Calculated properties

We ran rev-vdW-DF2 on gaseous CdBr2 (from the crystal with space group R-3m, 1 formula unit per primitive cell) and found that its dipole moment is 0.01 D and its lowest ω_harm is 61 cm⁻¹.
We ran DFT-r2SCAN on a Ga atom (bonded to 5 O; 3.15 Å from the defect) at interstitial H (charge -1; as a hydroxyl; nearest metals Ga at 2.3 Å, Ga at 2.3 Å, Zn at 3.0 Å, Ga at 3.0 Å and Ga at 3.1 Å) in amorphous Ga-Zn oxide (Ga:Zn = 5:1) (remark: such values missed their lab check; a learned potential made the glass; the structure isn't a minimum in HSE06; metals trap two of the electrons) and found that its ⁷¹Ga QCC (C_Q) is -6.5 MHz and its quadrupolar asymmetry is 0.82.
We ran ωB97M-V/SMD//B3LYP-D4 on the breaking of the Sc-N bond in a cluster model of ScN, ScCl₂(H₂O)-NHSc(OH)₂(H₂O), on reaction with H₃PO₄ in the aqueous phase (3 added explicit waters, c(etchant) = 1 mol/L, via initial addition of the new group to the metal) (remark: this method missed its lab check; the change with temperature is unreliable; rough, as its top isn't a saddle; the metal has fewer neighbors than in many solids, so may react far more easily than its film; the metal may hold too few waters; ωB97M-V's barriers on metals are below measured ones; forms with a further bridge, which can be much lower, were left out) and found that its ΔG‡ at 80 °C (maximum rise in G from the reactants or any prior on- or off-path minimum) is 73.1 kJ/mol, its decadic logarithm of the Eyring–Polanyi rate per bond in s⁻¹ at 80 °C with etchant at 1 mol dm⁻³ is 2.1, its ΔG‡ at 160 °C (maximum rise in G from the reactants or any prior on- or off-path minimum) is 73.7 kJ/mol and its decadic logarithm of the Eyring–Polanyi rate per bond in s⁻¹ at 160 °C with etchant at 1 mol dm⁻³ is 4.1.
We ran DFT-r2SCAN on a Bi_Si-C_Si pair in c-silicon (global-minimum configuration found for each charge state) and found that its lowest diagonal component of the elastic dipole tensor in its principal axes, for charge state -1 and a Fermi level at the valence band edge (positive if it swells the crystal) is -9.7 eV, its intermediate principal value of the elastic dipole tensor (positive = expansive) for charge state -1, Fermi level at the VBM is -9.7 eV and its maximum eigenvalue of the elastic dipole tensor Pij for q = -1 and EF = E_VBM (positive = expansive) is 7.7 eV.
We ran r2SCAN+rVV10//rev-vdW-DF2 on Ni(PF₃)₄_ad on the NiSi(111) facet terminated by both Ni and Si and already bearing PF₃ at a surface density of 1.9 nm⁻² (A = 1.54 nm²) (remark: the same calculation in rev-vdW-DF2 missed its lab check on clean surfaces) and found that its surface binding energy of the adsorbate, Eb (negative if bound) is -0.82 eV and its change in E_ads with respect to the pristine surface (positive = less strongly bound) is -0.19 eV.
When vacancy-assisted Os migration in NbN (niobium nitride) in P6̄m2 (Nb-site substitutional–vacancy pair, vacancy also on the Nb site) is calculated with RPBE on r2SCAN geometries (remark: the same calculation in r2SCAN missed its lab check), the extrinsic diffusion activation energy (fixed vacancy concentration) is 2.09 eV.
When Cd_Al in ordered AlSb₀.₅As₀.₅ in P4̄m2 (alloy with ordered site occupancies, growth conditions best suited to forming the defect, μ_Cd − μ_Cd(elemental) = 0 eV, μ_Al − μ_Al(elemental) = -0.32 eV) is calculated with r2SCAN+rVV10 with HSE06 band edges (remark: not checked against measurements), the formation energy at the VBM for charge state -1 is 1.34 eV and the defect formation enthalpy with the Fermi energy at midgap is 0.68 eV.
We ran r2SCAN with a full core hole on an O atom (of a hydroxyl; neighbours Zn at 2.02 Å (which has 4 O), In at 2.19 Å (6 O), In at 2.35 Å (6 O); H at 0.990 Å; 0.99 Å from the defect) at interstitial H (charge +1; as a hydroxyl; nearest metals Zn at 2.3 Å, In at 2.6 Å, In at 2.6 Å, In at 2.6 Å and In at 3.0 Å) in amorphous In-Ga-Zn oxide (In:Ga:Zn = 3:1:1) (1 eV broadening, energy scale calibrated to ZnO's measured peak) (remark: not checked against measurements; a learned potential made the glass; the structure isn't a minimum in HSE06; includes a lasting rearrangement of the glass) and found that its σ_peak of the O K-edge absorption (single peak) is 1.29 Mb.
We ran RPBE//rev-vdW-DF2 on Al(CH₃)₂ adsorbed on the Al/Sc-terminated (111) surface of Al₃Sc at an acetylacetonate precoverage of 2.5 nm⁻² (2.03 nm² cell, acac: acetylacetonate) (remark: the same calculation in rev-vdW-DF2 missed its lab check on clean surfaces) and found that its E_f [reference phases: Al(s), CH₄(g), H₂(g)] is 0.64 eV.
When Hf on Al's site next to Zr on Al's site in wurtzite AlN in P63mc (charge -1, spin 1/2, about Cs symmetry, nucleus: Al with 4 N at 1.80 to 1.92 Å, 3.22 Å from the atom with the most spin, mean of 2 alike) is calculated with DFT-HSE06 (remark: the isotropic part lacks core polarization), the smallest-magnitude principal value of the ²⁷Al hyperfine tensor is 23.6 MHz, the intermediate-magnitude principal component of A(²⁷Al) is 23.7 MHz and the largest-magnitude principal component of A(²⁷Al) is 28.0 MHz.
We ran DFT-r2SCAN on thallium-doped 4H-SiC (P6_3mc) containing 1.3×10²¹ cm⁻³ of substitutional Tl_C (2.78% of that sublattice) (dopants: neutral and periodic, site: hexagonal, neighbors: 4 Si, lattice: undoped r2SCAN, site symmetry: 3m, SOC: off) (remark: not checked against measurements; another form is close in energy, and other methods may prefer it) and found that its computed average majority-spin Tl p-level energy in the gap above the valence-band edge is 1.50 eV, its computed majority-spin Tl p gap-level bottom above the VBM is 1.00 eV, its computed top of the majority-spin Tl p level in the gap above the valence band edge is 2.18 eV, its in-gap Tl p-level filling (majority spin) is 93 % and its percentage of the majority-spin Tl p in-gap level residing on the Tl atom is 31 %.
We ran DLPNO-CCSD(T)/CBS//B3LYP-D4 plus ωB97M-V/SMD solvation on the aqueous oxidation of the Al-P bond of Al(OH)2(H2O)-PH2 (a cluster model of AlP) by H2O2 (3 further explicit waters, etchant at 1 mol/L, multistep oxidation) (remark: this method missed its lab check; the change with temperature is unreliable; B3LYP-D4 and ωB97M-V disagree, so the saddle may be misplaced; the metal has fewer neighbors than in many solids, so may react far more easily than its film; the metal may hold too few waters; ωB97M-V's barriers on metals are below measured ones) and found that its decadic logarithm of the Eyring–Polanyi rate per bond in s⁻¹ at 80 °C with etchant at 1 mol dm⁻³ is 3.8.